Calculated properties

When the H_i–S_O center in α-quartz SiO2 in P3221 (total magnetic moment 0 μB for q = +1 and 1 μB for q = 0, metastable configuration at q = 0) is calculated with HSE06 hybrid DFT (remark: one charge is never the lowest (negative U)), the (0/+1) charge transition level above the VBM is 5.89 eV and the (0/+1) charge transition level below the CBM is 1.93 eV. When an ordered monolayer of the silanetriol C11H26O4Si (O-H* + R-Si(OH)3 → O-Si(OH)2R* + H2O, R = 11-hydroxyundecyl) on 4H-polytype SiC(0001) with every topmost Si atom bearing one OH is calculated with r²SCAN+rVV10 on rev-vdW-DF2 geometries (remark: not checked against measurements; on the hexagonally stacked one of this polytype's two terraces; the silanes aren't cross-linked; a small difference, which magnifies errors), the reaction energy per additional molecule as coverage goes from 3.49 to 4.07 nm⁻² (negative if favourable) is -1.8 eV and the reaction energy per additional molecule as coverage goes from 4.07 to 4.88 nm⁻² (negative if favourable) is 2.5 eV. When thermal ALD of CoSi2 on Co/Si-terminated CoSi2(110) from Co(iPr-dad)2, then SiCl4, then H2 (doses: 10 Pa for 2 s then 100 Pa for 10 s then 100 Pa for 10 s, with 5 s purges, iPr-dad: 1,4-diisopropyl-1,4-diazabutadiene) is calculated with a mean-field microkinetic model on r²SCAN+rVV10//rev-vdW-DF2 (worse than guessing on published processes) (remark: this model missed its lab check; the model has no sink for the precursor's carbon, so any that stays limits growth; some by-products' volatility is assumed; no growth of CoSi2, with solid Si3N4 favoured; that may be false, as this functional puts deposition too far uphill), the net Co atom uptake per ALD cycle at 100 °C is 0.00 atoms/nm², the net Si atom uptake per ALD cycle at 100 °C is 0.00 atoms/nm², the net Co atom uptake per ALD cycle at 200 °C is 0.00 atoms/nm², the net Si atom uptake per ALD cycle at 200 °C is 0.00 atoms/nm², the net Co atom uptake per ALD cycle at 300 °C is 0.00 atoms/nm² and the net Si atom uptake per ALD cycle at 300 °C is 0.0097 atoms/nm². We ran B3LYP-D4/C-PCM on transition state 2 of the aqueous-phase AlCl2(H2O)-OAl(OH)2(H2O) + HF reaction (Al–O scission, cluster model of Al2O3) (3 further explicit waters, etchant at 1 mol/L, a path on which the metal first binds the new group; at this point: Al-O breaks) and found that its interatomic distance r(Al-O) for the bond to the departing group is 2.889 angstrom and its modulus of the imaginary frequency ω_i is 52 1/cm. We ran HSE06 ΔSCF on r²SCAN+rVV10 geometries on a surface Si atom (bonded to 3 Si, and to W of the adsorbate; 0.2 Å below the adsorbate-free surface's top heavy atom; one of 2 alike) beside reacted WCl5 (split into Cl3W (on Si) and 2 × Cl (on Si)) on adsorbate-free Si(100) with buckled Si-Si dimers in a p(2×2) arrangement (adsorbed at an areal density of 0.85/nm²) (remark: its lab check passed, but had no case like this; other products may be lower) and found that its Si 2p3/2 BE (vs. E_vac of the adsorbate-free surface, one-point calibration to experiment) is 104.34 eV and its Si 2p3/2 binding energy shift relative to the substrate peak is 0.05 eV. We ran optB88-vdW//rev-vdW-DF2 on AlH3I/D0_23-ZrAl3(110) (Al-terminated) (remark: the same calculation in rev-vdW-DF2 missed its lab check) and found that its formation energy, ΔE_form, using solid Al, HI gas and H2 gas as references is -2.57 eV. When the ZrS2/In2Te3 heterobilayer with polar α-In2Se3-type In2Te3 (commensurate 2×2/√3×√3 heterobilayer, twist angle 30°, strain applied to the polar layer, whose dipole points away from ZrS2 on its 6-fold coordinated face) is calculated with r²SCAN+rVV10 (remark: not checked against measurements), the valence band maximum relative to the vacuum above (at 0.40 of the way from Γ to K in the supercell's folded zone) is -5.808 eV, the proportion of the valence-band-edge state localised in layer 1 from the bottom is 100 %, the proportion of the valence-band-edge state localised in layer 2 from the bottom is 0.00 %, the vacuum-aligned CBM (top-surface vacuum, supercell Γ) is -5.313 eV, the fraction of the CBM state localized on layer 1 from the bottom is 1 % and the fraction of the CBM state localized on layer 2 from the bottom is 99 %. We ran HSE06 ΔSCF on an N atom (bonded to 2 Si at 1.67 to 1.74 Å and 1 Ga at 1.97 Å; 2.7 Å from the defect's centre; 1.2 Å into the amorphous Si3N4 from the interface at the Ga face (0001) of GaN) at an N vacancy (charge +1; 3.4 Å into the amorphous Si3N4 from the interface at the Ga face (0001) of GaN) in a stack of Si3N4/GaN structure with polar interfaces (remark: atoms' shifts narrowly missed their lab check; one small model of the interface; includes this model's interface dipole) and found that its ΔE_B(N 1s) with respect to the mean E_B inside the GaN without the defect is 0.44 eV. When a free-standing (001) film of 6 cation layers cut from polar orthorhombic (Pca21) ZrO2 (polar axis c, 1×2 cell, with 2 × (OH⁻ added on the positive face and H⁺ added on the negative face), doped with 2 Ga for Zr and 1 O vacancy per 53 Å² cell, dopants in the outermost cation layer at the polarization's negative face) is calculated with one-shot HSE06 on r²SCAN+rVV10 orbitals and geometries (remark: not checked against measurements), the energy of solution per Ga ion, β-Ga2O3 taken up, monoclinic ZrO2 given off is -0.008 eV per Ga. When a polar o-phase (Pca21) HfO2 (001) film with 6 layers of metal ions and vacuum on both sides (polarization along c, 1×2 cell, OH⁻-capped positive face and H⁺-capped negative face with 2 of each per cell, 1 Y replacing Hf with 1 extra H on interstitial sites per 52 Å² cell, dopants in the outermost cation layer of the H⁺-capped face) is calculated with LDA on r²SCAN+rVV10 geometries (remark: the same calculation in r2SCAN+rVV10 missed its lab check; includes a rearrangement of a face with the dopants in the middle), the Y segregation energy relative to the slab centre (negative if favourable) is -1.344 eV per Y. We ran r2SCAN meta-GGA on 2 H added to a regular Si-Si bond near the interface of SiO2 on Si-strained Si0.5Ge0.5(001) (Si0.5Ge0.5 side of interface 1, d = 1.6 Å) (remark: one site in one model; one charge is only metastable; the passivant doesn't stay bonded at the defect; the defect moves or rebonds away from this site; includes a wider rearrangement of the stack; its rebonding leaves an atom further out short of a bond; its depth differs with its charge; the same calculation in HSE06 missed its lab check) and found that its trap energy E_T − E_V for the +1/0 transition, with respect to the Si0.5Ge0.5 valence band is -2.14 eV. When an intermediate of the gas-phase ligand exchange MoOCl3 + Zn(C2H5)2 → MoO(C2H5)Cl2 + Zn(C2H5)Cl (doublet, with both the old and the new bonds, off the path) is calculated with ωB97X-D3(BJ), the r_Zn–Cl (bond formed during the reaction) is 2.53 angstrom and the Zn-Cl Mayer bond order (bond formed by the reaction) is 0.31. When an O atom (bonded to 1 H at 1.00 Å and 1 Si at 1.59 Å with an angle of 117°; 3.3 Å from the defect's centre; 4.0 Å into the amorphous SiO2 from the interface) at a Si dangling bond (backed by three O) with added S (charge -1; 2.9 Å into the amorphous SiO2 from the interface) in a stack of Si(001) with an overlayer of SiO2 is calculated with PBEsol ΔSCF on HSE06 geometries (remark: atoms' shifts narrowly missed their lab check; one small model of the interface), the ΔE_B(O 1s) referenced to the average line position inside the a-SiO2 layer without the defect is -1.76 eV, the oxygen 1s chemical shift excluding final-state screening, referred to the average photoemission line inside the amorphous SiO2 film without the defect is -1.55 eV and the core-hole screening part of the oxygen 1s XPS peak shift from the mean position inside the defect-free amorphous SiO2 layer is -0.21 eV. When w-GaN with 4.17% As on the anion sublattice (stress-free conditions, Ga48N46As2 computational cell, 48 formula units reversing polarization by the lowest-barrier unconstrained path located) is calculated with HSE06 on r²SCAN+rVV10 geometries (remark: not checked against measurements), the activation barrier for ferroelectric switching is 110.8 meV per formula unit. We ran RPBE//rev-vdW-DF2 on the reaction AlH3(N(CH3)3)* → AlH2(N(CH3)3)* + H* on Al/Ni-terminated NiAl(110) precovered with 3.0 (EtCp) per nm² (in-plane cell area 1.64 nm²) and found that its E_TS − E_IS, with the adsorbed reactant as initial state is 0.01 eV. We ran r²SCAN + harmonic transition-state theory on a Si dangling bond (backed by two Si and one O) near the interface of Al2O3 on Si(001) (0.6 Å into the Si from interface 1, the upper (001) face of Si against Al2O3, total charge 0, reaction: Si-H → bare Si + H on a nearby anion) (remark: one path at one site in one model; only H's modes are counted; no tunnelling; the same calculation in HSE06 missed its lab check) and found that its hydrogen-to-deuterium isotope effect on the forward reaction rate at 125 °C is 2.1 and its hydrogen-to-deuterium isotope effect on the forward reaction rate at 400 °C is 1.7.